HfN (space group #225), Zn(Hf) center; DFT (r2SCAN); QTAIM atomic charge q(Zn) 1.18 e; local magnetic moment on Zn 0.0 μ_B; relaxation volume -1.8 Å³; d_min(Zn-N) 2.25 angstrom
(0001)-oriented wurtzite-phase ZnO, surface-hydroxylated to 5.6 bridging OH groups/nm², surface Zn atom (bonded to 3 O, and to S of the adsorbate; 1.3 Å below the adsorbate-free surface's top heavy atom; one of 2 alike) beside the adsorbed product of the step OH* + EtSH → SEt* + H2O, surface concentration Γ = 0.92 nm⁻²; r²SCAN on r²SCAN+rVV10 geometries (remark: the slab has an unscreened polarization field; the product may have lower forms); ground-state QTAIM charge of Zn 1.18 e; atoms-in-molecules (AIM) charge on Zn with the core vacancy present and its charge counted 1.72 e
bare amorphous InGaZnO4, surface Zn atom (bonded to 3 O, and to C of the adsorbate; 1.7 Å below the adsorbate-free surface's top heavy atom) beside reacted AlMe3 (split into C2H6Al (on O and Zn) and CH3 (on In)), coverage 0.86 per nm²; r²SCAN on r²SCAN+rVV10 geometries (remark: one small patch, and a learned potential made the glass; other products may be lower); ground-state QTAIM charge of Zn 1.25 e; atoms-in-molecules (AIM) charge on Zn with the core vacancy present and its charge counted 1.82 e
CdTe (space group #216), Zn substituting for Cd at the (111) coherent twin boundary, rotational twin, defect charge q = 0; DFT (r2SCAN); Bader charge of Zn at the site nearest the fault plane 0.63 e; d_min(Zn–X) at the site nearest the fault plane, X = any neighboring atom 2.684 angstrom; Bader charge of Zn far from the fault 0.63 e; Zn nearest-neighbour distance far from the fault plane 2.681 angstrom; V_rel (far from the fault) -14.7 Å³
GaN (space group #186), zinc on the gallium site at the (10-10) inversion domain boundary (IDB*), q = -1; DFT (r2SCAN); Bader charge of Zn at the site nearest the fault plane 1.12 e; d_min(Zn–X) at the site nearest the fault plane, X = any neighboring atom 1.987 angstrom; Bader charge of Zn far from the fault 1.12 e; Zn nearest-neighbour distance far from the fault plane 2.018 angstrom
(111) surface of iridium with 25% of its fcc hollows occupied by oxygen in a 2×2 superstructure, Zn atom (in C2H5Zn; bonded to C, and to 3 Ir of the surface) of reacted ZnEt2 (split into C2H5Zn (on Ir) and C2H5 (on Ir)), surface concentration Γ = 0.98 nm⁻²; r²SCAN on r²SCAN+rVV10 geometries (remark: other products may be lower); ground-state QTAIM charge of Zn 0.68 e; atoms-in-molecules (AIM) charge on Zn with the core vacancy present and its charge counted 1.07 e; increase in the adsorbate's Bader electron population with the core hole (an overestimate of the charge transfer) 0.64
WN (space group #221), Zn(N) center; DFT (r2SCAN); QTAIM atomic charge q(Zn) 0.52 e; local magnetic moment on Zn 0.0 μ_B; relaxation volume 6.8 Å³; d_min(Zn-N) 2.14 angstrom; d_min(Zn-W) 2.66 angstrom
Ru(0001), with a quarter layer of O in hcp hollows (2×2), Zn atom (in C2H5Zn; bonded to C, and to 3 Ru of the surface) of the adsorbed product of the step ZnEt2 → ZnEt* + Et*, coverage 0.99 per nm²; r²SCAN on r²SCAN+rVV10 geometries (remark: the product may have lower forms); ground-state QTAIM charge of Zn 0.55 e; atoms-in-molecules (AIM) charge on Zn with the core vacancy present and its charge counted 0.84 e; increase in the adsorbate's Bader electron population with the core hole (an overestimate of the charge transfer) 0.75
β-Si3N4(0001) with 6.0 NH2 and 6.0 NH per nm², Zn atom (bonded to 2 C, and to N of the surface) of intact adsorbed ZnEt2, coverage 0.67 per nm²; r²SCAN on r²SCAN+rVV10 geometries; ground-state QTAIM charge of Zn 0.82 e; atoms-in-molecules (AIM) charge on Zn with the core vacancy present and its charge counted 1.37 e; increase in the adsorbate's Bader electron population with the core hole (an overestimate of the charge transfer) 0.13
pristine Rh(111), Zn atom (in C2H5Zn; bonded to C, and to 3 Rh of the surface) of reacted ZnEt2 (split into C2H5Zn (on Rh) and C2H5 (on Rh)), surface concentration Γ = 1.01 nm⁻²; r²SCAN on r²SCAN+rVV10 geometries (remark: other products may be lower); ground-state QTAIM charge of Zn 0.57 e; atoms-in-molecules (AIM) charge on Zn with the core vacancy present and its charge counted 0.91 e; increase in the adsorbate's Bader electron population with the core hole (an overestimate of the charge transfer) 0.72
AlN, Zn(Al)-V(N) complex, charge 0, atom: Zn with 3 N at 2.02 Å, part of the defect; DFT (r2SCAN) (remark: the vacancy's electrons may be shared out unevenly); Zn Bader charge q (ground state) 0.78 e
interstitial Zn in amorphous TaN, seeded in the largest open-volume sites and relaxed, site-averaged; DFT (r2SCAN) (remark: a learned potential made the glass); QTAIM charge of Zn at the equilibrium position 0.37 e; atomic volume of Zn at its relaxed site from Bader analysis 12.7 Å³; Zn magmom, relaxed site 0.0 μ_B; separation of the zinc atom from its closest neighbor in the relaxed state 2.05 angstrom
one Zn atom on free-standing pristine hexagonal bilayer SiO2, where it lands; r²SCAN+rVV10; electrons lost by Zn according to Bader charge analysis 0.04 e; Hirshfeld spin moment of Zn 0.00 μ_B; total magnetic moment 0 μ_B; d_min(Zn–O) 3.66 angstrom; d_min(Zn–Si) 4.33 angstrom
one Zn atom on free-standing graphene with a four-atom vacancy (one C plus its three nearest neighbours removed) whose 6 rim atoms each carry one H, where the atom settles on the sheet; r²SCAN+rVV10; electrons lost by Zn according to Bader charge analysis 0.03 e; Hirshfeld spin moment of Zn 0.00 μ_B; total magnetic moment 2 μ_B; d_min(Zn–H) 3.20 angstrom; d_min(Zn–C) 3.43 angstrom
Cu (space group #225), Zn(Cu) center, supercell with 108 lattice sites; DFT (r2SCAN); QTAIM atomic charge q(Zn) 0.28 e; d_min(Zn-Cu) 2.54 angstrom; offset Δr(Zn) from the lattice site 0.00 angstrom; number of nearest neighbors of the Zn atom 12; relaxation volume 2.0 Å³; average principal value of the force-dipole tensor 2.1 eV
an extra Zn atom in borosilicate glass with four B to 15 Si, charge +1, mean over cells' lowest sites; DFT (r2SCAN) (remark: the glass is a bond-switching model); electrons lost by Zn according to Bader charge analysis 0.82 e; total magnetic moment 1 μ_B
CoSi2(111) (bare, Si-Co-Si termination), Zn atom (in CH3Zn; bonded to C, and to Co of the surface) of reacted ZnMe2 (split into CH3Zn (on Co) and CH3 (on Si)), surface concentration Γ = 0.91 nm⁻²; r²SCAN on r²SCAN+rVV10 geometries (remark: other products may be lower); ground-state QTAIM charge of Zn 0.58 e; atoms-in-molecules (AIM) charge on Zn with the core vacancy present and its charge counted 0.90 e; increase in the adsorbate's Bader electron population with the core hole (an overestimate of the charge transfer) 0.69
TaC (space group #225), interstitial zinc diffusion; DFT (r2SCAN); Bader charge on Zn at the saddle point 0.41 e; Zn magnetic moment at the saddle point 0.0 μ_B; relaxation volume at the saddle point 20.4 Å³; shortest Zn–C separation in the transition-state geometry 1.82 angstrom; shortest Zn–Ta separation in the transition-state geometry 2.20 angstrom
interstitial Zn in organosilicate glass (SiCOH) where methyl groups number one-third of the Si atoms, 0 charge state, average over supercells; DFT (r2SCAN) (remark: the glass is a bond-switching model); q_Bader(Zn) at the migration saddle 0.11 e; total spin magnetic moment at the top of the migration barrier 0 μ_B; shortest interatomic distance to Zn at the migration transition state 2.59 angstrom; saddle-point strain energy of the amorphous network during migration 0.24 eV
Zn adatom on a free-standing h-BN monolayer with a 21.8° 5-7 grain boundary with B-B bonds, at its adsorption site for approach from above; r²SCAN+rVV10; electrons lost by Zn according to Bader charge analysis 0.07 e; Hirshfeld spin moment of Zn 0.00 μ_B; total magnetic moment 0 μ_B; d_min(Zn–B) 2.78 angstrom
gaseous bis(acetylacetonato)zinc (Zn(acac)2), Zn atom (bonded to 4 O), isolated gas-phase molecule; r²SCAN on r²SCAN+rVV10 geometries; ground-state QTAIM charge of Zn 1.37 e; atoms-in-molecules (AIM) charge on Zn with the core vacancy present and its charge counted 1.98 e
interstitial Zn in amorphous TaC, seeded in the largest open-volume sites and relaxed, site-averaged; DFT (r2SCAN) (remark: a learned potential made the glass); QTAIM charge of Zn at the equilibrium position 0.41 e; atomic volume of Zn at its relaxed site from Bader analysis 11.9 Å³; Zn magmom, relaxed site 0.0 μ_B; separation of the zinc atom from its closest neighbor in the relaxed state 2.07 angstrom
an extra Zn atom in amorphous SiO2 with one OH group to six Si, charge 0, mean over cells; DFT (r2SCAN) (remark: the glass is a bond-switching model); q_Bader(Zn) at the migration saddle 0.60 e; total spin magnetic moment at the top of the migration barrier 0 μ_B; shortest interatomic distance to Zn at the migration transition state 1.83 angstrom; saddle-point strain energy of the amorphous network during migration 3.55 eV
an extra Zn atom in amorphous TiO2, charge +2, mean over cells' lowest sites; DFT (r2SCAN) (remark: a learned potential made the glass); electrons lost by Zn according to Bader charge analysis 1.40 e; total magnetic moment 0 μ_B